| Formula | Symmetry | Case | Theory | Remark | Result |
|---|---|---|---|---|---|
| zincblende aluminum nitride | - | +4.5% uniaxial deformation along [001], cell otherwise fixed | PET-MAD-S 1.6 (machine-learned potential) | - | energy relative to the unstrained cell 19.37 meV/atom; uniaxial stress, positive in tension 13.00 GPa |
| WPd2Ag | P4/mmm | - | r2SCAN meta-GGA | - | lowest optical phonon at the zone centre (negative if imaginary) 87.98 cm⁻¹ |
| GaAlB₂N₄ | R3m | biaxial ε∥ = -1%, (0001) plane | r2SCAN meta-GGA | without LO-TO splitting | highest zone-center phonon 1168 cm-1 |
| InAsS₄ | I4̄ | - | TM | - | formation energy -0.3 eV/atom |
| LiTlSSe | I212121 | - | r2SCAN meta-GGA | - | static dielectric constant 12 |
| W₃MoS₃Se₅ | P3m1 | P = 1.5 GPa | GFN1-xTB (tight binding) | - | volume 18 Å³/atom |
| BaB₂PbO₆ | R3̄ | - | MACE-MPA-0 (machine-learned potential) | - | formation energy -2.3 eV/atom |
| Pd₂In₃ | P3̄m1 | +1.2% [0001] uniaxial strain | BLYP | doubtful | energy relative to the unstrained cell 0.706 meV/atom |
| MgAg₂SiS₄ | P4̄2m | - | PET-OMAD-S (machine-learned potential) | - | volume 21 Å³/atom |
| Sc₂GaAlN₄ | P4/mmm | biaxial ε∥ = +1.2%, (001) plane | HSE06 hybrid DFT | - | volume 10 Å³/atom |
| barium antimonate | C2/m | - | DFT (PBEsol) | - | shear modulus (Hill average) 39.62 GPa; Young's modulus (Hill average) 102.3 GPa; highest zone-centre vibration of the computed cell 755.5 cm⁻¹; Poisson's ratio (Hill average) 0.291; longitudinal speed of sound in a polycrystal 4.965 km/s; transverse speed of sound in a polycrystal 2.697 km/s |
| Pt₄SiGe₃ | Cm | - | PET-OMAD-S (machine-learned potential) | - | formation energy -0.4 eV/atom |